trigonal TiSnS3Se in P3m1, #156, Ta-on-Ti substitution, 1 in 4; DFT-PBE (remark: doubtful); total magnetic moment per cell 0.020 μ_B; largest local magnetic moment (spin contribution) 0.004 μ_B
monoclinic ZnWO4, N-on-O substitution (3-fold site), 6.25% N; DFT-PBEsol; total magnetic moment per cell 1 μ_B; largest local magnetic moment (spin contribution) 0.540 μ_B
half-Heusler ZrCoBi, neutral Bi-on-Co antisite, 24-atom cell; RPBE (remark: doubtful); total magnetic moment per cell 0.000 μ_B
cubic BaTiO3 in Pm-3m, Nb substituting for Ti, 1 in 8; PW91 (remark: doubtful); total magnetic moment per cell 0.319 μ_B; largest local magnetic moment (spin contribution) 0.077 μ_B
rhombohedral MgInAlO4 in R3m, #160, Hg-on-Al substitution, 1 in 4; DFT-PBEsol (remark: doubtful); total magnetic moment per cell 0.124 μ_B; largest local magnetic moment (spin contribution) 0.027 μ_B
monoclinic SnGe2O6 in C2/c, #15, Ga-on-Sn substitution, 1 in 4; r²SCAN+rVV10; total magnetic moment per cell 1 μ_B; largest local magnetic moment (spin contribution) 0.244 μ_B
rhombohedral MnS in R-3m, #166, neutral B in an interstitial position, 28-atom cell; RPBE; total magnetic moment per cell 3 μ_B; largest local magnetic moment (spin contribution) 4.235 μ_B
MgCdTe2 in P3m1, Sb substituting for Te (next to 3 Cd and 1 Mg), 1 in 18; DFT-r2SCAN (remark: doubtful); total magnetic moment per cell 0.999 μ_B
orthorhombic Li4MoCrO8 in Amm2, #38, Zn-on-Li substitution (site 1 of 3), 1 in 8; vdW-DF; total magnetic moment per cell 1 μ_B; largest local magnetic moment (spin contribution) 0.850 μ_B
monoclinic Sn2GeSi3N8 in Pm, #6, C-on-N substitution (site 6 of 8), 6.25% C; DFT-PBE; total magnetic moment per cell 1 μ_B; largest local magnetic moment (spin contribution) 0.441 μ_B
trigonal CdHgZn2S4 in P3m1, #156, Mn-on-Zn substitution (site 2 of 2), 1 in 8; DFT-PBEsol; total magnetic moment per cell 5 μ_B; largest local magnetic moment (spin contribution) 3.973 μ_B
orthorhombic Ge3Si3N8 in Imm2, #44, B-on-Si substitution (4-fold site), 1 in 6; DFT-PBE (remark: doubtful); total magnetic moment per cell 0.477 μ_B; largest local magnetic moment (spin contribution) 0.039 μ_B
tetragonal LaSc2S4I in P4/mmm, #123, neutral missing Sc atom, 32-atom cell; DFT-PBE (remark: doubtful); total magnetic moment per cell 0.002 μ_B; largest local magnetic moment (spin contribution) 0.000 μ_B
In4TeSeS2 in P3m1, Bi substituting for Se, 1 in 4; PBE+D3(BJ) (remark: doubtful); total magnetic moment per cell 0.314 μ_B; largest local magnetic moment (spin contribution) 0.043 μ_B
rhombohedral In3GaP4 in R3m, #160, neutral missing Ga atom, 32-atom cell; DFT (LDA) (remark: doubtful); total magnetic moment per cell 0.239 μ_B; largest local magnetic moment (spin contribution) 0.020 μ_B
InGaSSe in P-6m2, N substituting for S, 1 in 8; PBE+D3(BJ) (remark: doubtful: the moment doesn't fit the electron count, so bands are partly filled on this k-mesh); total magnetic moment per cell 0.557 μ_B; largest local magnetic moment (spin contribution) 0.093 μ_B
trigonal Hf3ZrS8 in P-3m1, #164, neutral H in an interstitial position, 36-atom cell; DFT-r2SCAN (remark: doubtful); total magnetic moment per cell 0.462 μ_B; largest local magnetic moment (spin contribution) 0.064 μ_B
monoclinic In2Al3P2As3 in Cm, #8, neutral Al-on-As antisite (next to 3 Al and 1 In), 30-atom cell; DFT (LDA) (remark: doubtful: the moment doesn't fit the electron count, so bands are partly filled on this k-mesh); total magnetic moment per cell 1.045 μ_B; largest local magnetic moment (spin contribution) 0.076 μ_B
trigonal Al2BAs3 in P3m1, #156, Si-on-B substitution (site 2 of 2), 1 in 6; r²SCANh (remark: doubtful); total magnetic moment per cell 0.500 μ_B; largest local magnetic moment (spin contribution) 0.087 μ_B
orthorhombic SiGe3O8 in Immm, #71, B-on-Ge substitution (site 1 of 2), 16.7% B; DFT-PBEsol (remark: doubtful: the moment doesn't fit the electron count, so bands are partly filled on this k-mesh); total magnetic moment per cell 0.782 μ_B; largest local magnetic moment (spin contribution) 0.197 μ_B
trigonal ScAlN2 in P-3m1, #164, Ti-on-Sc substitution (site 1 of 2), 1 in 12; DFT-PBE (remark: doubtful); total magnetic moment per cell 0.183 μ_B; largest local magnetic moment (spin contribution) 0.039 μ_B
tetragonal LiSrN in P4_2/mmc, #131, neutral missing N atom, 24-atom cell; PBE+D3 (remark: doubtful: the moment doesn't fit the electron count, so bands are partly filled on this k-mesh); total magnetic moment per cell 0.878 μ_B; largest local magnetic moment (spin contribution) 0.300 μ_B
tetragonal TiO2 in I4_1/amd, #141, In-on-Ti substitution, under +2.4% of biaxial strain in the (001) plane, 1 in 8; DFT-PBEsol; total magnetic moment per cell 1 μ_B; largest local magnetic moment (spin contribution) 0.066 μ_B
orthorhombic RuSe2 in Pnnm, #58, I-on-Se substitution, 6.25% I; DFT-PBE (remark: doubtful: the moment doesn't fit the electron count, so bands are partly filled on this k-mesh); total magnetic moment per cell 0.738 μ_B; largest local magnetic moment (spin contribution) 0.101 μ_B